Computed values

* monoclinic hafnium dioxide, Ir_Hf center, spin state with total moment 0 μB for defect charge +1 and 1 μB for defect charge 0: HISS (remark: the spin is unsure; a lower electronic state was found; such values missed their lab check) lattice relaxation energy in charge state +1, starting from the relaxed structure of charge state 0 1.52 eV, electron–phonon coupling strength (Huang–Rhys factor) in charge state +1, from the geometry of charge state 0 35, effective phonon energy ħΩ in charge state +1, along the +1/0 configuration coordinate 39 meV, lattice relaxation energy in charge state 0, starting from the relaxed structure of charge state +1 1.64 eV, electron–phonon coupling strength (Huang–Rhys factor) in charge state 0, from the geometry of charge state +1 62, effective phonon energy ħΩ in charge state 0, along the +1/0 configuration coordinate 23 meV